First-principles data

crystal & space group & theory & result \\
\hline
Zr3NiO & Cmcm & r²SCAN & real part of the dielectric function at 633 nm -1.8; optical dielectric constant (imaginary part, 633 nm) 23 \\
BiSc6S4 & Cmcm & r²SCAN & n(Bi 6s) per atom summed over filled states 1.6; EF-referenced center of mass of the occupied Bi 6s partial DOS -11.76 eV; n(Bi 6p) per atom summed over filled states 4.0; EF-referenced center of mass of the occupied Bi 6p partial DOS -3.28 eV; n(Sc 3d) per atom summed over filled states 2.0; EF-referenced center of mass of the occupied Sc 3d partial DOS -2.85 eV \\
C4H10N2O10Zn & C2/c & r²SCAN+rVV10 shifted to the HSE06 gap & long-wavelength refractive index 1.61; ion-clamped dielectric constant 2.58; refractive index n (λ = 589 nm) 1.62; double refraction at long wavelengths 0.108; Δn(589 nm) 0.114; Abbe's number 54 \\
LiAgGaF5 & C2/c & HSE & calculated direct gap Eg^dir 4.64 eV; calculated band gap including spin-orbit coupling 4.54 eV; calculated SOC-corrected minimum direct gap 4.54 eV \\
CuCrZrS4 & Imma & r²SCAN & modulus of rigidity (G) 39.7 GPa; Young's modulus 104 GPa; Poisson ratio (ν) 0.31; density 4.22 g/cc; bulk modulus (K) 89.7 GPa; universal anisotropy factor AU 0.20 \\
Ni2Rh2GeSi & P4mm & r²SCAN & abs. cross section per particle volume (small sphere in water, 400–700 nm) 14 μm²/μm³; abs. cross section per particle volume (small sphere in water, 700–1350 nm) 6.5 μm²/μm³ \\
BaSe3 & P21212 & r²SCAN+rVV10 & band gap pressure coefficient -15.1 meV/GPa; calculated band gap volume deformation potential 0.47 eV; calculated hydrostatic deformation potential of the lowest direct gap (dE/d ln V) -0.39 eV; bulk modulus (K) 31.1 GPa \\
Ni12Al3Sn & P4/mmm & r²SCAN & Js 0.19 T; electron spin polarisation at εF -62 % \\